When an N atom (bonded to 1 H at 1.03 Å, 2 Si at 1.84 to 2.10 Å and 1 Ga at 2.03 Å; 3.4 Å from the defect's centre; 1.3 Å into the amorphous Si3N4 from the interface at the metal face (0001) of Al0.25Ga0.75N) at a Ga dangling bond (backed by three N) (charge -1; 0.5 Å into the Al0.25Ga0.75N from the interface at the metal face (0001) of Al0.25Ga0.75N) in a stack of Si3N4/Al0.25Ga0.75N system (polar Al0.25Ga0.75N orientations) is calculated with HSE06 ΔSCF (remark: atoms' shifts narrowly missed their lab check; one small model of the interface; the defect has rebonded away from its first site), the core-level N 1s binding-energy shift (relative to the same atom without the defect) is -1.14 eV.
When the Zr_{Hf}-N_{O} complex in monoclinic hafnium oxide (charge -1, on the O site with 4 Hf at 2.14 to 2.25 Å, atom: N with 3 Hf at 2.10 to 2.16 Å, 1 Zr at 2.17 Å and 4 O at 2.58 to 2.70 Å, part of the defect) is calculated with r2SCAN ΔSCF (remark: such values missed their lab check), the core-level N 1s binding-energy shift (relative to N on O's site at charge -1) is 0.01 eV, the initial-state part of the N 1s shift (relative to N on O's site at charge -1) is 0.04 eV and the final-state (screening) part of the N 1s shift (relative to N on O's site at charge -1) is -0.03 eV.
When an N atom (in C4H12N2Si; bonded to 2 C and Si, and to Ir of the surface) of reacted SiH2(NMe2)2 (split into C4H12N2Si (on Ir) and 2 × H (on Ir)) on bare Ir(111) (coverage 0.98 per nm²) is calculated with RPBE ΔSCF on r2SCAN+rVV10 geometries (remark: not checked against measurements; other products may be lower), the core-level N 1s binding-energy shift (relative to N bonded to 2 C and Si in gaseous SiH2(NMe2)2, after adding the adsorbate-free surface's work function) is 0.36 eV.
We ran HSE06 ΔSCF on r2SCAN+rVV10 geometries on an N atom (bonded to 2 C and Ta, and to Ga of the surface) of intact adsorbed Ta(NMe2)5 on bare, unpassivated amorphous InGaZnO4 (adsorbed at a surface density of 0.86 × 10¹⁴ per cm²) (remark: not checked against measurements; one small patch, and a learned potential made the glass; partly dissociated, with a bond stretched by over 18%; at best metastable, as a reacted form is lower; a bond of the surface opens) and found that its core-level N 1s binding-energy shift (relative to N bonded to 2 C and Ta in gaseous Ta(NMe2)5, a mean over 5 such atoms) is 1.38 eV.
We ran RPBE ΔSCF on r2SCAN+rVV10 geometries on an N atom (bonded to 2 C and Mo, and to Mo of the surface; one of 2 alike) of intact adsorbed Mo(NtBu)2(NMe2)2 on clean Mo(110) (adsorbed at a surface density of 0.65 × 10¹⁴ per cm²) (remark: not checked against measurements; at best metastable, as a reacted form is lower) and found that its core-level N 1s binding-energy shift (relative to N bonded to 2 C and Mo in gaseous Mo(NtBu)2(NMe2)2, after adding the adsorbate-free surface's work function) is 0.02 eV.
We ran HSE06 ΔSCF on r2SCAN+rVV10 geometries on an N atom (in C8H24N4Zr; bonded to 2 C and Zr, and to Si of the surface; one of 2 alike) of reacted Zr(NMe2)4 (split into C4H12F2N2Zr (with F2 from the slab, with no bond to the surface) and 2 × C2H6N (on Si)) on Si(100)-(2×1) with the dangling bond of every dimer atom saturated by one F (adsorbed at a surface density of 0.85 × 10¹⁴ per cm²) (remark: not checked against measurements; other products may be lower) and found that its core-level N 1s binding-energy shift (relative to N bonded to 2 C and Zr in gaseous Zr(NMe2)4) is 1.66 eV.
We ran PBEsol ΔSCF on r2SCAN+rVV10 geometries on an N atom (bonded to N, and to 3 Al of the surface) of intact adsorbed N2O on clean Al(111) (adsorbed at a surface density of 0.91 × 10¹⁴ per cm²) (remark: not checked against measurements; at best metastable, as a reacted form is lower) and found that its core-level N 1s binding-energy shift (relative to N bonded to N in gaseous N2O, after adding the adsorbate-free surface's work function) is -6.21 eV.
We ran HSE06 ΔSCF on r2SCAN+rVV10 geometries on an N atom (in C7H11NZr; bonded to 2 C and Zr; accepting an H bond from O) of the adsorbed product of the step O-H* + O-Zr(C5H5)(NMe2)2* → (O)2Zr(C5H5)(NMe2)* + HNMe2 (earlier: ZrCp(NMe2)3 binds at O-H and loses NMe2 as HNMe2) on (0001) face of hexagonal-phase La2O3 after hydroxylation, with OH at an areal density of 10.0 nm⁻² (adsorbed at a surface density of 0.83 × 10¹⁴ per cm²) (remark: not checked against measurements; one of several forms of this termination; the surface is metastable, as it has a lower form; the product may have lower forms; a little less sure, as it converged slowly) and found that its core-level N 1s binding-energy shift (relative to N bonded to 2 C and Zr in gaseous ZrCp(NMe2)3, a mean over 3 such atoms) is -1.80 eV.
When an N atom (in C2H6N; bonded to 2 C, and to 2 Cu of the surface) of the adsorbed product of the step Ta(NMe2)5 → Ta(NMe2)4* + NMe2* on clean Cu(111) (adsorbed at a surface density of 1.14 × 10¹⁴ per cm²) is calculated with RPBE ΔSCF on r2SCAN+rVV10 geometries (remark: not checked against measurements; the product may have lower forms; the hole is probably overscreened in this small cell), the core-level N 1s binding-energy shift (relative to N bonded to 2 C and Ta in gaseous Ta(NMe2)5, a mean over 5 such atoms, after adding the adsorbate-free surface's work function) is -0.32 eV.
When an N atom (in a molecule with no bond to the surface; bonded to 2 C and Mo; accepting an H bond from O; one of 2 alike) of intact adsorbed Mo(NtBu)2(NMe2)2 on (101) surface of α-cristobalite SiO2 with a single-silanol density of 4.9 nm⁻² (adsorbed at a surface density of 0.61 × 10¹⁴ per cm²) is calculated with r2SCAN ΔSCF on r2SCAN+rVV10 geometries (remark: not checked against measurements), the core-level N 1s binding-energy shift (relative to N bonded to 2 C and Mo in gaseous Mo(NtBu)2(NMe2)2) is 0.86 eV, the initial-state part of the N 1s shift (relative to N bonded to 2 C and Mo in gaseous Mo(NtBu)2(NMe2)2) is 1.43 eV and the final-state (screening) part of the N 1s shift (relative to N bonded to 2 C and Mo in gaseous Mo(NtBu)2(NMe2)2) is -0.57 eV.
When the Ca_{Ga}-Al_{Ga} complex in wurtzite gallium nitride [P63mc, #186] (charge -1, atom: N with 1 Al at 1.83 Å, 2 Ga at 1.89 to 1.90 Å and 1 Ca at 2.23 Å, 1.8 Å from the defect) is calculated with PBEsol ΔSCF on r2SCAN geometries (remark: such values missed their lab check), the core-level N 1s binding-energy shift (relative to the perfect crystal) is -1.39 eV.
We ran HSE06 ΔSCF on an N atom (bonded to 1 H at 1.01 Å, 1 Al at 1.91 Å and 2 Ga at 1.97 Å; bonded to the added H; 1.3 Å into the Al0.25Ga0.75N from the interface at the N face (000-1) of GaN) at interstitial H (charge +1; 2.3 Å into the Al0.25Ga0.75N from the interface at the N face (000-1) of GaN) in a stack of pseudomorphic Al0.25Ga0.75N on GaN(0001) (remark: atoms' shifts narrowly missed their lab check; one small model of the interface; the alloy is an ordered stand-in) and found that its core-level N 1s binding-energy shift (relative to the same atom without the defect) is 1.31 eV.
We ran PBEsol ΔSCF on r2SCAN+rVV10 geometries on an N atom (in C12H31MoN4, which has no bond to the surface; bonded to 2 C and Mo) of reacted Mo(NtBu)2(NMe2)2 (turned into C12H31MoN4 (with H from the slab, with no bond to the surface)) on Ru(0001) fully covered with fcc-site H (adsorbed at a surface density of 0.63 × 10¹⁴ per cm²) (remark: not checked against measurements; other products may be lower; a charge-transfer final state, so the main line may lie higher) and found that its core-level N 1s binding-energy shift (relative to N bonded to 2 C and Mo in gaseous Mo(NtBu)2(NMe2)2, after adding the adsorbate-free surface's work function) is 0.71 eV.
When an N atom (bonded to 3 Si at 1.72 to 1.78 Å; 4.2 Å from the defect's centre; 0.3 Å into the amorphous Si3N4 from the interface) at a Si vacancy (charge -1; spin moment 1 μB; 3.8 Å into the Si from the interface) in a stack of Si3N4 film on the Si(001) substrate is calculated with PBEsol ΔSCF on HSE06 geometries (remark: atoms' shifts narrowly missed their lab check; one small model of the interface; the mean of any spin-split line; atoms move off their sites), the core-level N 1s binding-energy shift (relative to the mean line inside the amorphous Si3N4 without the defect) is -0.77 eV.
We ran HSE06 ΔSCF on r2SCAN+rVV10 geometries on an N atom (in a molecule with no bond to the surface; bonded to H, C and Si; one of 2 alike) of intact adsorbed SiH2(NHtBu)2 on β-Si3N4(0001) with 6.0 NH2 and 6.0 NH per nm² (coverage 0.67 per nm²) (remark: not checked against measurements) and found that its core-level N 1s binding-energy shift (relative to N bonded to H, C and Si in gaseous SiH2(NHtBu)2) is -1.36 eV.
When an N atom (bonded to N and 2 C) of gaseous 1,1-dimethylhydrazine (Me2NNH2) (free molecule) is calculated with all-electron r2SCAN ΔSCF on r2SCAN+rVV10 geometries, the core-level N 1s binding-energy shift (relative to N bonded to 3 H in gaseous NH3) is 0.05 eV.
When an N atom (bonded to 3 Si at 1.72 to 1.73 Å; 2.8 Å from the defect's centre; 3.5 Å into the amorphous Si3N4 from the interface at the Ga face (0001) of GaN) at an N vacancy (charge +3; 5.1 Å into the amorphous Si3N4 from the interface at the Ga face (0001) of GaN) in a stack of Si3N4/GaN system (polar GaN orientations) is calculated with HSE06 ΔSCF (remark: atoms' shifts narrowly missed their lab check; one small model of the interface; includes a wider rearrangement of the stack; a lower structure may be missing; includes this model's interface dipole), the core-level N 1s binding-energy shift (relative to the mean line inside the GaN without the defect) is 1.31 eV.
We ran r2SCAN ΔSCF on the Sc_{Al}-Hf_{Al} complex in wurtzite aluminum nitride (charge +1, atom: N with 2 Al at 1.88 to 1.89 Å, 1 Hf at 2.01 Å and 1 Sc at 2.10 Å, 2.0 Å from the defect) (remark: such values missed their lab check) and found that its core-level N 1s binding-energy shift (relative to the perfect crystal) is 0.44 eV, its initial-state part of the N 1s shift (relative to the perfect crystal) is 0.74 eV and its final-state (screening) part of the N 1s shift (relative to the perfect crystal) is -0.30 eV.
We ran r2SCAN ΔSCF on HSE06 geometries on an N atom (bonded to 3 Si at 1.69 to 1.80 Å; 2.8 Å from the defect's centre; 1.5 Å into the amorphous Si3N4 from the interface) at an N dangling bond (backed by two Si) with Se in place of the N (charge 0; 4.2 Å into the amorphous Si3N4 from the interface) in a stack of layer of SiO2 on top of Si3N4 (remark: atoms' shifts narrowly missed their lab check; one small model of the interface) and found that its core-level N 1s binding-energy shift (relative to the same atom without the defect) is -0.27 eV.
When an N atom (bonded to 2 C and Si, and to In of the surface) of intact adsorbed SiMe3(NMe2) on adsorbate-free In2O3(111) in the bixbyite structure (adsorbed at a surface density of 0.56 × 10¹⁴ per cm²) is calculated with HSE06 ΔSCF on r2SCAN+rVV10 geometries (remark: not checked against measurements), the core-level N 1s binding-energy shift (relative to N bonded to 2 C and Si in gaseous SiMe3(NMe2)) is 0.96 eV.